Simulation summary

harmonic transition-state theory on r²SCAN+rVV10//rev-vdW-DF2 run on elementary step (CH3)3CNH2* → CH3C(CH2)(CH3)NH2* + H* on EtCp-covered Ru(0001) (1.9 EtCp nm⁻²), A = 1.59 nm² (remark: the same calculation in rev-vdW-DF2 missed its lab check on clean surfaces' barriers; may be too fast, as any rise to the separated fragments isn't counted) finished: log10 of the forward rate constant in s⁻¹ (200 °C) = 6.6, log10 of the forward rate constant in s⁻¹ (300 °C) = 7.6, log10 of the forward rate constant in s⁻¹ (400 °C) = 8.4